{"compound": "LaSc(BO3)2", "space_group": "#148", "method": "r²SCAN", "remark": "has imaginary modes", "frequency of the most unstable phonon mode [1/cm]": -46, "phonon cutoff frequency [1/cm]": 1372, "frequency of the highest longitudinal optical (LO) mode at the Γ point [1/cm]": 1372}
{"compound": "RuB2", "space_group": "Pmmn", "system": "at 300 K", "method": "r²SCAN", "remark": "metallic, and in good metals electrons carry most of the heat; the lattice part leaves out scattering by electrons, so may be too high", "Wiedemann–Franz electronic thermal conductivity at 300 K [W/m-K]": 26, "lattice thermal conductivity κL in the a direction [W/m-K]": 60, "κL,b [W/m-K]": 34, "κL,c [W/m-K]": 32}